Simulation summary

When the reaction O-H* + Si(nPr)(OMe)3 → O-Si(nPr)(OMe)2* + MeOH (Si(nPr)(OMe)3 = trimethoxy(propyl)silane) on TiN(111), with a full layer of O in the places of the next N, and H on one O in three (0.93 nm² cell, gas at 10 Pa) is calculated with transition-state theory on optB88-vdW//r2SCAN+rVV10 (remark: r2SCAN+rVV10 missed its lab check on sticking probabilities), the log10 of the reverse rate constant in s⁻¹ (250 °C) is -1.0 and the log10 of the reaction probability per collision (250 °C) is -6.0.
We ran transition-state theory on rev-vdW-DF2//r2SCAN+rVV10 on the reaction MoCl5 → MoCl4* + Cl* at a full inhibitor layer of p-toluidine (bound by toluidine → C7H8N* + ½ H2; 2.0 per nm²) on clean W(110) surface (in-plane cell area 1.48 nm², pressure of the gas 10 Pa) (remark: not checked against measurements; each molecule is taken to wait as the bound ion; the inhibitors move aside, over an unknown barrier; with estimated vibrations) and found that its log10 of the reverse rate constant in s⁻¹ (400 °C) is 2.1.
We ran transition-state theory on optB88-vdW//r2SCAN+rVV10 on the reaction [C4H9O3P]H* + MoCl5 → [C4H9O3P]MoCl4* + HCl at a full inhibitor layer of butylphosphonic acid (bound by BuPO3H2 + OH* → PC4H10O3* + H2O; 3.4 per nm²) on amorphous SiO2 with 4.1 OH per 100 Å² of surface (in-plane cell area 1.45 nm², pressure of the gas 10 Pa) (remark: not checked against measurements; a chelated product may be lower; an unconfirmed saddle; one patch of a glass that a learned potential made; the slab has a lower form; with estimated vibrations) and found that its log10 of the reverse rate constant in s⁻¹ (400 °C) is 7.7.
We ran transition-state theory on optB88-vdW//r2SCAN+rVV10 on the reaction Mo(cht)(CO)3 → Mo(cht)(CO)2* + CO* (Mo(cht)(CO)3 = tricarbonyl(cycloheptatriene)molybdenum) at a full inhibitor layer of (dimethylamino)trimethylsilane (bound by SiMe3(NMe2) → SiC5H14N* + ½ H2; 2.0 per nm²), less one molecule per cell, on bare Mo(110) (1.54 nm² cell, gas at 10 Pa) (remark: not checked against measurements; from a constrained structure, not a true saddle; with estimated vibrations) and found that its log10 of the reverse rate constant in s⁻¹ (250 °C) is 11.4 and its log10 of the forward rate per site in s⁻¹, ignoring the reverse reaction (250 °C) is 4.1.